DFT results

r2SCAN predicts that Fe2NiZnN in Cmmm has a second-order elastic constant C44 of 65.4 GPa, a second-order elastic constant C55 of 58.3 GPa and a second-order elastic constant C66 of 92.5 GPa.
r²SCAN+rVV10 predicts that Br6TaTe2 in P-1 has a second-order elastic constant C24 of -6.0 GPa, a second-order elastic constant C25 of 2.3 GPa, a second-order elastic constant C26 of -2.0 GPa, a second-order elastic constant C34 of 1.0 GPa, a second-order elastic constant C35 of -0.6 GPa and a second-order elastic constant C36 of -1.4 GPa.
r2SCAN predicts that Li4TeO5 in P-1 has a second-order elastic constant C24 of -25.8 GPa, a second-order elastic constant C25 of 16.5 GPa, a second-order elastic constant C26 of 13.1 GPa, a second-order elastic constant C34 of 12.5 GPa, a second-order elastic constant C35 of -16.6 GPa and a second-order elastic constant C36 of 15.7 GPa.
r2SCAN predicts that Ag2Pd3 in R-3m has a second-order elastic constant C11 of 234 GPa, a second-order elastic constant C12 of 113 GPa, a second-order elastic constant C13 of 98.8 GPa, a second-order elastic constant C33 of 241 GPa, a second-order elastic constant C44 of 38.4 GPa and a second-order elastic constant C14 of -19.5 GPa.
r2SCAN predicts that AlRu6Zr5 in Immm has a second-order elastic constant C44 of 79.2 GPa, a second-order elastic constant C55 of 125 GPa and a second-order elastic constant C66 of 78.8 GPa.
r2SCAN gives C4O3Zr8 in C2/m a second-order elastic constant C11 of 396 GPa, a second-order elastic constant C12 of 110 GPa, a second-order elastic constant C13 of 110 GPa, a second-order elastic constant C22 of 371 GPa, a second-order elastic constant C23 of 102 GPa and a second-order elastic constant C33 of 399 GPa.
r²SCAN+U predicts that MgCo2(PO4)2F2 in P-1 has a second-order elastic constant C24 of 11.5 GPa, a second-order elastic constant C25 of -13.2 GPa, a second-order elastic constant C26 of -15.8 GPa, a second-order elastic constant C34 of 8.5 GPa, a second-order elastic constant C35 of -1.1 GPa and a second-order elastic constant C36 of -4.9 GPa.
r2SCAN predicts that ClNd3O8Si2 in C2/c has a second-order elastic constant C46 of -0.8 GPa.
r2SCAN gives SrCu4Si in Cmmm a second-order elastic constant C11 of 140 GPa, a second-order elastic constant C12 of 51.8 GPa, a second-order elastic constant C13 of 71.5 GPa, a second-order elastic constant C22 of 165 GPa, a second-order elastic constant C23 of 73.8 GPa and a second-order elastic constant C33 of 181 GPa.
r2SCAN gives Bi2CuS5Sc in Cmc2_1 a second-order elastic constant C11 of 113 GPa, a second-order elastic constant C12 of 10.9 GPa, a second-order elastic constant C13 of 22.1 GPa, a second-order elastic constant C22 of 24.2 GPa, a second-order elastic constant C23 of 13.1 GPa and a second-order elastic constant C33 of 55.8 GPa.
r²SCAN+rVV10 predicts that Sr4Te5Y in I4/m has a second-order elastic constant C11 of 93.8 GPa, a second-order elastic constant C12 of 21.5 GPa, a second-order elastic constant C13 of 10.3 GPa, a second-order elastic constant C33 of 105 GPa, a second-order elastic constant C44 of 16.6 GPa and a second-order elastic constant C66 of 28.0 GPa.
r²SCAN+U predicts that brownmillerite Ca2Fe2O5 has a second-order elastic constant C44 of 68.6 GPa, a second-order elastic constant C55 of 53.3 GPa and a second-order elastic constant C66 of 65.6 GPa.
r2SCAN gives Ti5Ir4In in P4/mmm a second-order elastic constant C11 of 352 GPa, a second-order elastic constant C12 of 85.6 GPa, a second-order elastic constant C13 of 118 GPa, a second-order elastic constant C33 of 289 GPa, a second-order elastic constant C44 of 77.8 GPa and a second-order elastic constant C66 of 67.0 GPa.
r2SCAN predicts that Cs2F6Pt in P-3m1 has a second-order elastic constant C11 of 47.4 GPa, a second-order elastic constant C12 of 20.0 GPa, a second-order elastic constant C13 of 16.2 GPa, a second-order elastic constant C33 of 30.8 GPa, a second-order elastic constant C44 of 11.7 GPa and a second-order elastic constant C14 of -3.6 GPa.
r2SCAN predicts that Nb4Pt5Sn5 in I-4 has a second-order elastic constant C11 of 214 GPa, a second-order elastic constant C12 of 110 GPa, a second-order elastic constant C13 of 121 GPa, a second-order elastic constant C33 of 215 GPa, a second-order elastic constant C44 of 70.7 GPa and a second-order elastic constant C66 of 58.7 GPa.
r2SCAN gives Ca3Rh2Zn4 in C2/m a second-order elastic constant C46 of 5.2 GPa.